Computed values

Y₅RhAu₄ (space group #123), (110) surface, 9.9 Å slab / r²SCAN+D3(BJ)+SOC / work function 3.35 eV
Al₃B₅N₅P₃ (space group #8), 2D sheet, 1 monolayer / r²SCAN+D3(BJ)-ATM / hole mass (harmonic mean over directions) 0.308 m_e
Cu₂SiTe₄ (space group #121) / HSE06 / density of states within about 0.4 eV of the Fermi level 0.511 states/eV per atom
LaPd₄Zn₇Ga (space group #1), middle impurity pair / PET-OMAD-S (machine-learned potential) (remark: doubtful) / interaction energy of the pair (negative for attraction) -0.003 eV
Be₂Zr (space group #191), (112̄0) surface, 9.5 Å slab / mTASK / work function 3.50 eV
NiCu₂Sn₄ (space group #12), (001) surface, 10.3 Å slab / r²SCAN+rVV10 / surface energy 0.91 J/m2
NdNi₂Ge₂ (space group #139), (100) surface, 8.1 Å slab / PBEsol / surface energy 1.42 J/m2
MoPd₆Al (space group #123) / rMS-RPBEl / density of states within about 0.4 eV of the Fermi level 0.593 states/eV per atom / spin polarisation near the Fermi level 30.66 % / largest spin moment on one atom 0.838 μB
MnCo₂Ni₅ (space group #42) / MGGAC / density of states within about 0.4 eV of the Fermi level 0.730 states/eV per atom / spin polarisation near the Fermi level -61.00 % / largest spin moment on one atom 3.691 μB
CaAsSe3 (space group P1), S substituting for As (site 1 of 2), 1 in 6 / DD-r²SCANH (remark: doubtful) / theoretical widest gap near the Fermi level 0.582 eV
TaMo (space group #129), (100) surface, 8.0 Å slab / PBEsol / work function 4.00 eV
Ta₂W₂MoN₅ (space group #187), neutral vacant molybdenum site (VMo), periodic cell with 40 atoms / OFR2 / density of states within about 0.4 eV of the Fermi level 0.329 states/eV per atom
ordered In₀.₆₂₅Ga₀.₃₇₅Se₀.₆₂₅S₀.₃₇₅ (space group #156), neutral vacant indium site (VIn) (site 4 of 5), periodic cell with 48 atoms / HSE06+D3(BJ) (remark: doubtful) / net spin moment of the cell 0.500 μB / largest spin moment on one atom 0.053 μB
BaCu₂P₂ (space group #139), (100) surface, 7.9 Å slab / HSE06 (remark: doubtful: it includes the strain energy of another functional's geometry) / surface energy 0.63 J/m2
1T-PtSe₂ (space group #164) / rVV10 / density of states within about 0.4 eV of the Fermi level 0.295 states/eV per atom
MgV4GaC2 (space group P-6m2) / HSE06 (remark: doubtful: it includes the strain energy of another functional's geometry) / energy of formation -0.49 eV/atom
EuHgPb (space group #186), (101̄0) surface, 17.2 Å slab / r2SCAN / largest spin moment on one atom 6.587 μB
V₅Al (space group #65) / PBEsol / lowest optical phonon at the zone centre (negative if imaginary) 146.2 cm⁻¹
ZrAuZn₂ (space group #216), (110) surface, 4.5 Å slab / r2SCAN / work function 4.28 eV
V3Au2 (space group I4/mmm), (110) surface, 8.6 Å film / PBEsol / density of states within about 0.2 eV of the Fermi level 0.793 states/eV per atom
ordered TlBr₀.₈I₀.₂ (space group #12), (110) surface, 8.9 Å slab / PBEsol / surface energy 0.17 J/m2
Ti₈In (space group #139), (100) surface, 17.7 Å slab / HSE06 (remark: doubtful: it includes the strain energy of another functional's geometry) / surface energy 2.35 J/m2
Hf₃PtCu₂Zn₃ (space group #157), neutral antisite copper on the hafnium sublattice (CuHf), periodic cell with 27 atoms / PBEsol / density of states within about 0.4 eV of the Fermi level 0.644 states/eV per atom
ordered W₀.₅Mo₀.₅STe (space group #164) / HSE12 / theoretical gap between filled and empty levels 0.192 eV
VCoSi (space group #62), (001) surface, 10.1 Å slab / r2SCAN / density of states within about 0.2 eV of the Fermi level 0.939 states/eV per atom
In₄Al₂P₃As₃ (space group #25), sulfur at the phosphorus position (SP) (site 2 of 3), 1 in every 6 substituted / r2SCAN / substitution energy 0.44 eV
Sc₂ZnGa (space group #123) / r2SCAN / density of states within about 0.4 eV of the Fermi level 0.583 states/eV per atom
ordered W₀.₅Mo₀.₅Te₂ (space group #35), 2D sheet, 2-layer stack / r2SCAN / theoretical smallest direct gap 1.149 eV
In₂Se (space group #194) / r²SCAN+SOC / energy of formation -0.37 eV/atom
VMo4GeSi2 (space group I4/mcm), (101) surface, 10.8 Å film / PBEsol / theoretical band gap 0.00 eV
Ti₂Si (space group #189), (101̄0) surface, 11.8 Å slab / LDA (remark: doubtful: it includes the strain energy of another functional's geometry) / surface energy 2.65 J/m2
NiGaSn (space group F-43m), Ge substituting for Ga, 1 in 8 / PBEsol / density of states within about 0.4 eV of the Fermi level 0.357 states/eV per atom